First-principles data

We ran r2SCAN on a (1 1 0)-oriented surface of RuRh2NiAl4 (P4mm) (t_film = 10.5 Å) and found that its work function is 4.83 eV.